[learned potential, on a structure that it relaxed and DFT didn't] tetragonal In4MnAs5(120) (I-4), slab: large: E_ads(H) from an ML potential on its own relaxed geometry without DFT relaxation = -0.75 eV, CO adsorption energy E_ads by machine-learned force field (MLFF-optimised geometry, not re-optimised with DFT) = -0.53 eV, adsorption energy difference (H minus CO) from a machine-learning interatomic potential at its own optimized geometry without DFT reoptimization = -0.22 eV
[r2SCAN] HfNiGe (F-43m): net spin moment = 0.00 μB per atom
[r2SCAN+U] triclinic W8Sn8O33 (P1): formation energy from the elements = -1.95 eV/atom
[r2SCAN+rVV10] trigonal CrAl2Te4 (P-3m1): formation energy from the elements = -0.46 eV/atom
[r2SCAN] CsBaSrLaMg8Al8N16 (I-4), (210) surface: E_surf = 1.28 J/m2
[r2SCAN] orthorhombic PdBa3O4 (Pmmm): formation energy from the elements = -2.34 eV/atom
[r2SCAN for the defects, against the other code's G0W0 band edges] A-type Y2O3 (P-3m1): p-type pinning energy E_pin(p) − E_VBM(G₀W₀) = 1.77 eV, E_CBM(G0W0) − E_F at the n-type doping limit = 0.17 eV
[PBEsol] hexagonal PdCrP (P-62m): shear modulus of elasticity = 57 GPa, modulus of elasticity = 153 GPa
[r2SCAN+rVV10] BeSc2Te4 (Pnma): theoretical minimum vertical gap between the valence and conduction bands = 0.78 eV
[r2SCAN] monoclinic Sr10As2Se7(12-1) (P2_1/c) (remark: perhaps lowered by a distortion): E_surf = 0.62 J/m2
[r2SCAN] trigonal BeNdB2ON3(10-13) (P31c): E_surf = 1.60 J/m2
[r2SCAN] CaZn3Al2Ta2O12 (Pn-3), neutral O vacancy, O-rich: formation energy E_f = 5.88 eV
[r2SCAN] monoclinic ordered Hf0.5Zr0.5O2 (P2_1/c): mass per unit volume = 8.27 g cm⁻³, energy above the convex hull of competing phases = 15 meV atom⁻¹, cohesive energy (E_coh) = 7.66 eV/atom
[r2SCAN] Na7O2(PO4) (Pna21), (100) surface: E_surf = 0.44 J/m2
[r2SCAN] Y2Pd5Si2 (P4/mmm), (112) surface: E_surf = 1.49 J/m2
[r2SCAN] Heusler InAu2Y: theoretical electronic band gap = 0.00 eV